rhombohedral Hg2SeTe (R3m) / PBE (remark: doubtful) / elastic constant C44: 11.19 GPa / Poisson's ratio (Hill average): 0.352 / longitudinal speed of sound in a polycrystal: 2.685 km/s / transverse speed of sound in a polycrystal: 1.283 km/s / elastic Debye temperature: 133.0 K
cubic NbNiSi (F-43m) / PET-OMat-S (machine-learned potential) / bulk modulus: 181 GPa
monoclinic In3P2As (Cc) / PBEsol (remark: doubtful: the gap is so narrow that the bands may be inverted) / hole mass (harmonic mean over directions): 0.053 m_e
hexagonal NbSSe (P-6m2), -1.5% biaxial strain parallel to (0001) / PBE+D3(BJ) / volume: 19 Å³/atom